low-density amorphous InGaZnO4 (5.53 g/cm³), O atom (bonded to 1 In, 1 Ga and 1 Zn; 3.09 Å from the defect) at interstitial H (charge +1; as a hydroxyl; nearest metals Ga at 2.3 Å, Zn at 2.6 Å, Zn at 2.9 Å, Zn at 3.6 Å and Zn at 3.6 Å)
functional: LAK on r²SCAN geometries
remark: such values missed their lab check; a learned potential made the glass; includes a lasting rearrangement of the glass
¹⁷O C_Q: 4.24 MHz

In-Ga-Zn oxide (amorphous, 1:3:2 metal atomic ratio), O atom (bonded to 2 Ga and 1 Zn at 1.83 to 2.02 Å) (the lower in coupling of 2 such), defect-free, quenched sample 5
functional: HSE06 on r²SCAN geometries
remark: such values missed their lab check; a learned potential made the glass
¹⁷O C_Q: -4.91 MHz

gaseous MoCl5(NH3)
functional: PBE0-D3(BJ)
shortest centre–ligand Mo–Cl bond length: 2.211 Å
largest Mo-Cl separation between central Mo and a ligand Cl: 2.304 Å
central-atom-to-ligand Mo-N distance: 2.288 Å
intrinsic atomic orbital partial charge on the central molybdenum: 1.24 e
QTAIM atomic charge q(Mo) at the central atom: 2.16 e

Ir in Fm-3m, substrate-free layer, 3.11 nm thick, parallel to the (111) plane, 14 atomic layers, with 7.8 H atoms/nm² adsorbed in an ordered layer on the top face, 300 K, current along [1-21]
functional: PBEsol on rescaled r²SCAN geometries
remark: not checked against measurements
ballistic-limit G/W: 61.0 G₀/nm
G_ballistic/A: 1.53 ×10¹⁵ S/m²
(G_bal/A)/(G_bal/A)_bulk: 0.753
fraction of bulk conductivity at the same constant scattering time: 0.595
ballistic conductance normalized to the clean-film value in the same crystallographic direction: 0.900

4H-SiC in P63mc, Be substituting for C (Be_C), 4H polytype, quasi-cubic (k) C site, charge +4, Be relaxed off the site, like an interstitial beside a vacancy
functional: DFT (r2SCAN)
Be off-site displacement Δr: 1.87 Å

NiSi2P3 in Imm2, r2SCAN structure, axes a < c < b
functional: DFT-PBEsol
⟨vF⟩: 4.80 ×10⁵ m/s

amorphous In-Ga-Zn oxide (In:Ga:Zn = 1:3:6), H atom (neighbours Zn at 1.64 Å (which has 3 O), Zn at 1.68 Å (3 O); nearest O at 2.85 and 2.92 Å) at an O vacancy holding two H (charge +1; as two H on metals; the missing O was bonded to 4 Zn; nearest metals Zn at 1.8 Å, Zn at 2.1 Å, Zn at 2.5 Å, Zn at 2.8 Å and Ga at 3.4 Å)
functional: DFT (r2SCAN)
remark: a learned potential made the glass; the structure isn't a minimum in HSE06; this form is never the stable one in HSE06
¹H isotropic hyperfine coupling constant: 4.4 MHz
principal ¹H hyperfine coupling constant of least magnitude: 3.3 MHz
¹H hyperfine coupling tensor principal component (intermediate in magnitude): 3.7 MHz
¹H hyperfine coupling tensor principal component (largest in magnitude): 6.1 MHz

amorphous In-Zn mixed oxide with a molar In-to-Zn ratio of 1:3, O atom (bonded to 1 In and 3 Zn; 3.45 Å from the defect) at an O vacancy holding one H (charge -1; as H on metal; the missing O was bonded to 1 In and 3 Zn; nearest metals Zn at 1.5 Å, Zn at 1.7 Å, Zn at 1.8 Å, Zn at 2.6 Å and Zn at 2.9 Å)
functional: HSE06 on r²SCAN geometries
remark: such values missed their lab check; a learned potential made the glass; metals trap two of the electrons, and in HSE06 such forms are almost never as stable as charge +1
¹⁷O C_Q: -3.73 MHz